DFT results

mBEEF gives a neutral W-site vacancy in orthorhombic intermetallic TiNbW2Al12 (No. 47) (32-atom cell, μi = μi(pure element)) (remark: doubtful: it includes the strain energy of another functional's geometry) an E_form of 0.8 eV.
PBEsol predicts that a neutral H interstitial defect in cubic CaCu6O8 (calcium copper oxide) (No. 225) (30-atom cell, μi = μi(pure element)) has an E_form of -1.0 eV.